revTPSS gives Al3 Ir1 Tc1 (I4mm, No. 107) a formation energy of -0.6 eV/atom.

DFT (r2SCAN) gives MnN (P63/mmc) a formation energy of -0.6 eV/atom.

DFT (r2SCAN) predicts that Fe7Co9 (Pm-3m) has a density of 8.42 g/cm³, an energy above competing phases of 12 meV/atom, a cohesive energy of 4.88 eV/atom and a states at Fermi level of 0.65 per eV per atom.

band alignment in G0W0 (on r²SCAN's bands) gives the (10-10) face of Ga1 La3 S7 Zn1 (P6_3, No. 173) (against: water) an ionisation energy by G0W0 of 6.42 eV, an electron affinity by G0W0 of 2.82 eV, a margin for making hydrogen at pH 7 by G0W0 of 1.20 eV, a margin for making oxygen at pH 7 by G0W0 of 1.16 eV and a limiting margin for splitting neutral water by G0W0 at the most stable face of 1.16 eV.

r²SCAN+rVV10 gives hexagonal lanthanum oxysulfide a calculated band gap of 3.3 eV.

DFT (r2SCAN) predicts that Ca1 Ga2 Nd2 O7 (Cmc2_1, No. 36) has a formation energy of -2.9 eV/atom.

DFT (r2SCAN) predicts that N8 Nd4 Sm1 Ta2 Tb1 (C2/m, No. 12) has a shear modulus of 108 GPa and a Young's modulus of 269 GPa.

r²SCAN+rVV10 predicts that Au1 Cs3 I2 (P-3m1, No. 164) has a calculated band gap of 3.6 eV.

DFT (r2SCAN) predicts that the (100) face of N13 Ti11 (Fmmm, No. 69) has a work function of 3.4 eV.

DFT (r2SCAN) gives Co1 Ni2 Pt7 (P2/m, No. 10) (remark: the magnetic order is undecided) a largest atomic moment of 2.23 μB, a magnetisation of 0.49 T, a size of the spin polarisation at Fermi level of 40 % and a lead of parallel spins over the best other order of 1 meV per magnetic atom.

DFT (PBEsol) gives Ag1 As1 Sr1 (F-43m, No. 216) a formation energy of -0.6 eV/atom.

DFT (r2SCAN) predicts that Fe1 Mn2 Rh4 Sb1 (P4/mmm, No. 123) has a volume of 15 Å³/atom.

HSEsol predicts that Gd1 O16 W1 Zr6 (I422, No. 97) has a largest atomic moment of 6.88 μB, a magnetisation of 0.00 T and a lead of parallel spins over the best other order of -2 meV per magnetic atom.

DFT (r2SCAN) gives Mg14 Sc1 Y1 (P4/mmm, No. 123) a formation energy of 0.0 eV/atom.

DFT (r2SCAN) predicts that the (10-1) face of Cs2 Hg1 In1 K1 S3 Te1 (P2_1/c, No. 14) has a surface energy of 0.1 J/m2.

DFT (r2SCAN) gives Cs3 I9 Y2 (P-3m1, No. 164) a magnetic moment of 0.0 μB/atom.

HSEsol gives Be8 Pt1 Te32 Zn23 (P-42m, No. 111) a calculated band gap with spin-orbit coupling of 0.55 eV, a density of 5.79 g/cm³ and an energy above competing phases of 42 meV/atom.

DFT (r2SCAN) predicts that the (041) face of C1 V3 (Cmcm, No. 63) has a surface energy of 2.9 J/m2.

DFT (PBEsol) predicts that the (001) face of Au2 Ta2 W3 (I4/mmm, No. 139) has a work function of 5.1 eV.

hybrid DFT (HSE06) predicts that Sr2BeSiH2 (P63/mmc) has a calculated band gap of 0.0 eV.

DFT (PBEsol) predicts that Ca1 Ni1 Si1 (Pnma, No. 62) has a bulk modulus of 91 GPa.

r²SCAN+rVV10 gives the (110) face of Bi3 In5 O1 (I4/mcm, No. 140) a surface energy of 0.5 J/m2.

DFT-LDA gives the (103) face of Re1 V2 (I4/mmm, No. 139) a surface energy of 3.5 J/m2.

DFT (r2SCAN) gives O12 Os2 Sc5 (C2/m, No. 12) a volume of 11 Å³/atom.